Computed values

r2SCAN-D4//ωB97X-D3(BJ) gives the gas-phase ion-pair formation e⁻ + Hf(NMe2)(OH)3 → Hf(OH)3⁻ + NMe2⁺ (rearranged) + e⁻ (remark: not checked against measurements) a thermochemical threshold energy at 0 K of 9.38 eV.

PBE0-D3(BJ)//ωB97X-D3(BJ) gives the gas-phase dissociative ionization e⁻ + Zr(OMe)4(PH3) → Zr(OMe)4⁺ + PH3 + 2 e⁻ (remark: not checked against measurements) a thermochemical threshold energy at 0 K of 8.93 eV.

PBE0-D3(BJ)//ωB97X-D3(BJ) gives the gas-phase dissociative ionization e⁻ + CoCp(CO)(SMe2) → CoCp(SMe2)⁺ + CO + 2 e⁻ (remark: not checked against measurements; a ground state's spin is unsure) a thermochemical threshold energy at 0 K of 7.07 eV.

PBE0-D3(BJ)//ωB97X-D3(BJ) gives the gas-phase ion-pair formation e⁻ + W(C2Me2)(CO)5 → W(CO)5⁻ + MeC≡CMe⁺ + e⁻ (C2Me2: 2-butyne) (remark: not checked against measurements) a thermochemical threshold energy at 0 K of 8.23 eV.

PBE0-D3(BJ)//ωB97X-D3(BJ) predicts that the gas-phase dissociative electron attachment e⁻ + ScH(iPr)2 → ScH(iPr)⁻ + iPr (remark: not checked against measurements) has a thermochemical threshold energy at 0 K of 1.96 eV.

CCSD(T)//ωB97X-D3(BJ) gives the gas-phase dissociative electron attachment e⁻ + VCl3(NHMe) → VCl2(NHMe) + Cl⁻ (remark: not checked against measurements; some of this molecule's thresholds have a large triples correction) a thermochemical threshold energy at 0 K of 0.08 eV.

B2GP-PLYP-D3(BJ)//ωB97X-D3(BJ) predicts that the gas-phase dissociative ionization e⁻ + LaCp2H → LaCp2⁺ + H + 2 e⁻ (remark: not checked against measurements) has a thermochemical threshold energy at 0 K of 7.42 eV.

B2GP-PLYP-D3(BJ)//ωB97X-D3(BJ) predicts that the gas-phase dissociative ionization e⁻ + BMe3(thf) → BMe2(thf) + CH3⁺ + 2 e⁻ (thf: tetrahydrofuran) (remark: not checked against measurements) has a thermochemical threshold energy at 0 K of 13.92 eV.

CCSD(T)//ωB97X-D3(BJ) predicts that the gas-phase dissociative electron attachment e⁻ + Si(SiMe3)Cl3 → SiCl3⁻ + SiMe3 (remark: not checked against measurements) has a thermochemical threshold energy at 0 K of 0.70 eV.

B2GP-PLYP-D3(BJ)//ωB97X-D3(BJ) predicts that the gas-phase dissociative ionization e⁻ + NiH(iPr-amd) → Ni(iPr-amd)⁺ + H + 2 e⁻ (iPr-amd: N,N'-diisopropylacetamidinato) (remark: not checked against measurements) has a thermochemical threshold energy at 0 K of 8.37 eV.

B2GP-PLYP-D3(BJ)//ωB97X-D3(BJ) predicts that the gas-phase dissociative ionization e⁻ + GaCp3 → GaCp2 + Cp⁺ + 2 e⁻ (remark: not checked against measurements) has a thermochemical threshold energy at 0 K of 10.90 eV.

CCSD(T)//ωB97X-D3(BJ) gives the gas-phase dissociative electron attachment e⁻ + Mo(PhEt) → Mo⁻ + PhEt (PhEt: ethylbenzene) (remark: not checked against measurements; some of this molecule's thresholds have a large triples correction) a thermochemical threshold energy at 0 K of 0.67 eV.